Compound  Space group  System  Theory  Remark  Result
Ta self-diffusion along the Σ3 (111)[1-10] symmetric tilt grain boundary in bcc Ta  -  -  RPBE  the same calculation in r2SCAN missed its lab check  formation energy of a Ta vacancy, E_f^vac 0.47 eV
clean (100)-oriented TiN surface  -  F atom (bonded to Ti, and to Ti of the surface; one of 4 alike) of intact adsorbed TiF4, areal coverage of 0.86 per square nanometer  r2SCAN ΔSCF on r2SCAN+rVV10 geometries  its lab check passed, but had no case like this  F 1s binding energy (referenced to the Fermi level, calibrated to one measured line) 685.30 eV
adsorbed cyclo[C(CH3)(Si)CHCHCHCH] on ScSi(010) with Sc/Si termination (lattice axes ordered c < a < b)  -  -  optB88-vdW//rev-vdW-DF2  the same calculation in rev-vdW-DF2 missed its lab check; some starts fell apart, so it may be short-lived  E_f [CH4(g)/SiH4(g)/H2(g) reference] 5.25 eV
Pd_i in amorphous Si3N4  -  energetically preferred site of each cell, arithmetic mean over cells  HSE06 on r2SCAN geometries  not checked against measurements; a learned potential made the glass; the guest binds to a flaw of the glass in some cells; charge or spin leaves the guest in some cells  (-/0) thermodynamic transition level above the valence band edge 2.94 eV
SiCl(CH3)3 + HI → SiClI(CH3)2 + CH4 (gas-phase protonolysis)  -  -  PW6B95-D3(BJ)//ωB97X-D3(BJ)  the same calculation in ωB97M-V missed its lab check on activation energies  enthalpy of the singlet transition state relative to the separated reactants at 298 K 137.4 kJ/mol
wurtzite aluminium nitride  -  Mg–Y complex (Mg_Al–Y_Al), charge 0, spin 1/2, about Cs symmetry, nucleus: Al with 4 N at 1.85 to 1.88 Å, 1.87 Å from the atom with the most spin, mean of 2 alike  PBEsol on HSE06 geometries  -  quadrupole coupling constant CQ(²⁷Al) -4.45 MHz; local spin population from Voronoi analysis -0.001 electrons
hydroxylated α-cristobalite SiO2(101) (single silanols, 4.9 OH/nm²)  -  band of the O-H stretch of hydrogen-bonded OH bonded to Si (the higher in wavenumber of 2 such; one mode per cell) at the reacting site after the step O-MoCl4* + H2O → O-MoCl3(OH)* + HCl (earlier: MoCl5 binds at O-H and loses Cl as HCl), 1.6 nm² supercell  DFT (PBEsol)  not checked against measurements; the product may have lower forms  out-of-plane IR intensity per cell 200 km/mol
Ge(OH)3-GeH3 + ClO⁻ reaction (aqueous Ge-Ge oxidation, cluster model of Ge)  -  3 additional explicit water molecules, 1 M etchant, single-step oxidation  LC-ωPBE-D3(BJ)/SMD//B3LYP-D4  this method missed its lab check; only the oxidant's O transfer was searched, and its Cl transfer may be much faster; ωB97M-V's barriers for Ge and SiGe are far above those from measured etch rates  Δ‡G at 25 °C (greatest increase from the reactants or any preceding local minimum) 107.9 kJ/mol; log10 of the Eyring rate constant per bond (s⁻¹) at 25 °C and 1 M etchant -6.1
V_O defect in the interface region of HfO2 on GaAs(110)  -  d = 3.2 Å from interface 1 (upper GaAs(110)/a-HfO2 interface) into amorphous HfO2, coordinated by 4 Hf  TASK  one site in one model; a lower structure may be missing; the same calculation in HSE06 missed its lab check  energy of the +2/+1 transition level relative to the valence-band edge of GaAs 0.48 eV
amorphous In-Zn oxide (In:Zn = 5:1)  -  Zn atom (bonded to 4 O; 2.36 Å from the defect) (the lower in shift of 2 such) at an O vacancy holding two H (charge +2; as one H on metal and a hydroxyl; the missing O was bonded to 3 In; nearest metals In at 2.0 Å, In at 2.1 Å, In at 2.3 Å, Zn at 3.4 Å and In at 3.6 Å)  DFT (r2SCAN)  not checked against measurements; a learned potential made the glass; without the cell's charged background, about 0.2 eV higher per unit of positive charge; with the core hole its sign may differ  initial-state contribution to the Zn 1s binding energy shift from the average over Zn atoms in the defect-free film -0.02 eV; initial-state Zn 1s core-level shift (CLS) from the same atom's binding energy in the pristine structure 0.24 eV
Cu2Al3  P-3m1  free-standing 1 nm thick (0001) film, 10 atomic layers, both faces Al-terminated and cut 0.95 Å above the next Cu layer  RPBE on rescaled r2SCAN geometries  this method missed its lab check on elements' work functions  work function 4.16 eV
monolayer MoSe2 sandwiched between two WSe2 monolayers in the AbA BaB AbA configuration  -  stacking listed bottom to top, anions in uppercase, layers strained to a common in-plane lattice constant  optB86b-vdW  not checked against measurements; sensitive to the choice of valence shells  interlayer binding energy Eb per interface 25.38 meV Å⁻²
reaction Rh(MeCp)(chd)* + O* → Rh(MeCp)* + cyclo[CH(O)CHCH2CH2CHCH]* on Rh(100)  -  chd: 1,3-cyclohexadiene  r2SCAN+rVV10//rev-vdW-DF2  this method puts whole depositions too far uphill; an adsorbed state has a lower form, perhaps behind a barrier; a ligand is bound by another atom than usual; an adsorbate's ring lies on the surface, and has nearly left its metal  surface reaction energy ΔE, each adsorbate in its own cell -2.51 eV
baddeleyite-type hafnium(IV) oxide  -  C–Ca complex (C_O–Ca_Hf), charge 0, spin 1, on the O site with 3 Hf at a mean 2.08 Å, about C1 symmetry, nucleus: C with 1 O at 1.33 Å, 3 Hf at 2.34 to 2.75 Å and 1 Ca at 2.42 Å, part of the defect and with the most spin  hybrid DFT (HSE06)  -  isotropic ¹³C hyperfine coupling constant 60.4 MHz; ¹³C anisotropic hyperfine parameter b (A∥ = a + 2b) -31.9 MHz; local spin population from Voronoi analysis 1.251 electrons; PAW-sphere s spin population of the atom 0.039 electrons; PAW-sphere p spin population of the atom 0.631 electrons
SiH4 adsorbed on Cl-precovered (9.9 nm⁻²) Si-terminated CoSi2(111)  -  1.12 nm² surface supercell  optB88-vdW//rev-vdW-DF2  the same calculation in rev-vdW-DF2 missed its lab check on clean surfaces; the surface itself rearranges; the layer has a lower arrangement that the search missed; may include a further rebuilding of the surface  adsorption energy E_ads (negative = bound) -0.25 eV; E_ads − E_ads(clean surface), positive if weaker 0.01 eV
F migration toward the Si-terminated (021) face of ZrSi2 from below  -  axes c < a < b, 1.6 F atoms/nm², from its most stable site 2.58 to 5.16 Å deep to that up to 2.58 Å deep  RPBE on rescaled rev-vdW-DF2 geometries  not checked against measurements; the saddle leads to a state with a displaced host atom  overall activation energy (no ZPE) 0.30 eV
amorphous-phase MgSiO3  -  reaction Mg-O + H2 → Mg-H + H-O of one molecule with one Mg-O bond, one 1.91 Å bond, chosen for its low-lying saddle point, between the attacked Mg (bonded to 5 O) and the leaving O (bonded to 1 Si and 2 Mg, at 88° and 170° to the bond)  r2SCAN+rVV10  a learned potential made the glass; other bonds change too; the attacked bond doesn't fully break  ΔE_ZPE for the reaction (starting from the free gas and the empty glass) 0.18 eV
wurtzite gallium mononitride  P6_3mc, #186  P–Be complex (P_N–Be_i), charge +1, spin 1/2, about Cs symmetry, nucleus: Ga with 4 N at 1.93 to 1.94 Å, 4.57 Å from the atom with the most spin  hybrid DFT (HSE06)  this charge is never the stable one; the isotropic part lacks core polarization  ⁶⁹Ga isotropic hyperfine coupling 50.7 MHz; ⁶⁹Ga anisotropic hyperfine parameter b (A∥ = a + 2b) 2.42 MHz
reaction TaCp(NH)* → Ta(Cp)* + NH* on N-terminated ε-TaN(10-11)  -  -  optB88-vdW//rev-vdW-DF2  the same calculation in rev-vdW-DF2 missed its lab check; no saddle was found on the path  peak energy of the proposed reaction pathway with respect to the adsorbed reactant 0.46 eV
OH⁻-induced splitting of Si(GeH3)(OH)F-GeH3 (SiGe model cluster) at its Si–Ge bond under aqueous conditions  -  3 additional explicit H₂O, etchant at 1 mol L⁻¹, associative reaction path  ωB97M-V/C-PCM//B3LYP-D4  this method missed its lab check  free energy of the product complex with respect to the isolated reactants at 25 °C -125.9 kJ/mol
HfZrO4 (hafnium zirconate)  Pc, #7  La–Y complex (La_Hf–Y_Zr), polar orthorhombic phase, Hf and Zr in alternate (001) planes, charge -1, spin 1/2, about C1 symmetry, nucleus: O with 1 Hf at 2.02 Å, 1 Zr at 2.15 Å, 1 O at 2.28 Å and 1 La at 2.53 Å, 2.28 Å from the atom with the most spin  DD-PBE0 on HSE06 geometries  this charge is never the stable one; the defect's images may have set the spin's place  ¹⁷O hyperfine coupling (Axx + Ayy + Azz)/3 -43.7 MHz; ¹⁷O anisotropic HFCC A_aniso (A∥ = A_iso + 2A_aniso) -64.9 MHz; oxygen-17 quadrupole coupling constant (QCC) -6.56 MHz; local spin population from Voronoi analysis 0.404 electrons
SiO2 on the polar faces of 4H-SiC (model 4)  -  C atom (bonded to 1 C at 1.64 Å and 3 Si at 1.91 to 1.94 Å; 1.5 Å from the defect's centre; 1.3 Å into the 4H-SiC from the interface at the Si face (0001) of 4H-SiC) at a regular C-C bond with added NH (charge 0; 0.1 Å into the 4H-SiC from the interface at the Si face (0001) of 4H-SiC) in a stack  r2SCAN ΔSCF on HSE06 geometries  atoms' shifts narrowly missed their lab check; one small model of the interface; a bond of the stack has broken; the named bond stays whole, and another breaks  C 1s core-level shift relative to the mean binding energy inside defect-free 4H-SiC 0.63 eV
HCl adsorbed on H-precovered (7.8 nm⁻²) Si-terminated NiSi2(111)  -  1.15 nm² surface supercell  rev-vdW-DF2  -  q_Bader(ads) -0.03 e; change in surface work function after adsorption 0.32 eV; largest harmonic frequency of the adsorbed species 2700 cm⁻¹
Nb at the Cu(111)/bcc Ta(110) coincidence interface  -  area per solute 0.78 nm², surface cell ratio 14:10, relative rotation 10.2°, residual Ta strain 3.1% / -2.7%  DFT (r2SCAN)  this method missed its lab check; an idealized interface, with no sites tried inside the Ta; the conductor would break within itself first  Rice-Wang strengthening energy per solute atom (positive = strengthening, negative = embrittling), solute remaining on the Cu surface 0.61 eV; Δ(2γ_int), solute on the Cu fracture surface 0.13 J/m2